Simulation summary

| compound | symmetry | system | method | remark | mean electron mass [m_e] |
|---|---|---|---|---|---|
| Cd6TeSSe4 | Cm, monoclinic | - | PBE | - | 0.06 |
| ordered In0.75Ga0.25Te0.25Se0.75 | Cm, monoclinic | - | PBEsol+D3(BJ) | doubtful: the gap is so narrow that the bands may be inverted | 0.06 |
| ordered Mg0.2Cd0.4Zn0.4Te | Imm2, orthorhombic | - | PBEsol | - | 0.09 |
| Ag2Bi2TeSCl4 | Amm2, orthorhombic | - | PBEsol | - | 0.32 |
| Sn5ZnO6 | Pm, monoclinic | - | r2SCAN | - | 0.43 |
| BaSrHfTiO6 | F-43m | - | PBE | - | 0.67 |
| Cu2BiSbS4 | Pmn21, orthorhombic | - | r2SCAN | doubtful | 0.61 |
| Cs2HgTeS | Pmc21, orthorhombic | - | PBEsol | - | 0.46 |
| Janus SnSSe | P3m1, trigonal | atomically thin sheet, 1 layer | r2SCAN+D3(BJ) | - | 0.34 |
| Cs2SnCl6 | I4/mmm, tetragonal | - | PBE+D3(BJ) | - | 0.56 |
| Pb4S3O | - | sheet | PBE | doubtful | 1.11 |
| HfGe5N4O6 | Cm, monoclinic | - | PBEsol | - | 0.25 |
| ordered Sb2S1.5Se1.5 | Pmn21, orthorhombic | atomically thin sheet, 1 layer | r2SCAN+D3(BJ) | - | 0.25 |
| PbBr2 | Pnma | sheet, 1 layer | rev-vdW-DF2 | - | 0.33 |
| Cs2SnPbCl3Br3 | Pm, monoclinic | - | PW91 | - | 0.21 |
| InGaAlN3 | P21, monoclinic | - | LDA | - | 0.20 |
| AlHfZrNbO8 | I-4, tetragonal | - | r2SCAN | - | 1.42 |
| ordered Sc0.6Al0.3Ga0.1N | Amm2, orthorhombic | - | PBE | - | 0.23 |
| ordered Hf0.5Zr0.5SnO4 | Pmm2, orthorhombic | - | AM05 | - | 0.91 |
| ordered Sn0.25Ge0.5Si0.25O2 | Pm, monoclinic | - | r2SCAN | - | 0.28 |
| Sc2S2Se | I-4m2, tetragonal | - | LDA | doubtful: the gap is so narrow that the bands may be inverted | 0.21 |
| ordered MgZnSn0.5Si0.5O4 | Imm2, orthorhombic | - | PBEsol | - | 0.28 |
| Ba4Zr2HfPbO12 | I4/mmm, tetragonal | - | r2SCAN | doubtful | 0.62 |
| CdCl2 | R-3m | sheet, 3 layers | LDA | - | 0.36 |